compound  space group  case  functional  remark  result
ordered Ga₀.₇₅Al₀.₂₅As  Pm, no. 6  -  PET-OMAD-S (machine-learned potential)  -  cell volume per atom 22.8 A^3/atom
HfAl₃ (hafnium trialuminide)  C2/m, no. 12  Zn-for-Al substitution (ZnAl) (site 1 of 3), site fraction 1/24  PET-OMat-S (machine-learned potential)  -  energy of substitution 0.15 eV
ordered CoGa₀.₅Al₀.₅  -  (110) slab, around 8 angstroms thick, outermost aluminum swapped out for tin  DFT-PBE  -  DOS within ~0.2 eV of EF 0.556 states/eV per atom
MnS  I-4m2  neutral S vacancy, under +2% of biaxial strain in the (001) plane, 32-atom cell  DFT-PBE  -  average nearest-neighbor outward relaxation at the defect site -0.388 angstrom; maximum change in position of a host atom 0.391 angstrom
GaAl5N6  P31m  C substituting for N (site 2 of 3), 1 in 18  DFT-PBEsol  -  computed largest Eg near the Fermi energy 3.196 eV; computed energy gap between occupied and unoccupied states 0.000 eV
CaZrNP(112̄0)  R3m, no. 160  t_film = 5.3 Å  DFT-PBE  -  specific surface energy 1.03 J/m2
LiScTe₄  P2₁/c, no. 14  -  PET-OMAD-S (machine-learned potential)  -  cell volume per atom 27.9 A^3/atom
Ni3Sn4  C2/m  (001) surface, 15.0 Å film  DFT (LDA)  -  vacuum work function 4.34 eV
ordered AlAs₀.₇₅P₀.₂₅  P4̄3m, no. 215  -  hybrid DFT (HSE06)  -  computed band gap 1.98 eV
ordered ZnSe₀.₅Te₀.₅  P3m1, no. 156  I-for-Te substitution (ITe), site fraction 1/9  SevenNet-l3i5+D3(BJ) (machine-learned potential)  -  energy of substitution -0.50 eV
ordered Sn₀.₅Si₀.₅O₂  C222₁, no. 20  -  DFT-PBEsol  -  average electron effective mass 0.54 m_e
ordered Cd₀.₂₅Zn₀.₇₅O(010)  Cm, no. 8  t_film = 5.0 Å  DFT-PBE  -  IP 5.83 eV
Fe₃Ni  Fm3̄m, no. 225  -  DFT-PBEsol  -  magnetic moment 2.11 μ_B/atom
delta-WN  P-6m2  O substituting for N, 1 in 18  DFT-PBEsol  -  cell length a 2.847 angstrom; lattice parameter c 2.912 angstrom; average bond length at the dopant site (6 nearest neighbors) 2.307 angstrom; per-atom volume change ΔV/V0 1.146 %
zinc-blende AlP  F-43m  (110) surface, 3.8 Å film  DFT-PBE  doubtful: it includes the strain energy of another functional's geometry  specific surface energy 0.72 J/m2
Cd₅HgS₃Te₃  P3m1, no. 156  As-for-Te substitution (AsTe) (site 2 of 3), site fraction 1/9  DFT (r2SCAN)  -  cell length a 4.365 angstrom; lattice parameter c 21.69 angstrom; average bond length at the dopant site (4 nearest neighbors) 2.577 angstrom; per-atom volume change ΔV/V0 -1.505 %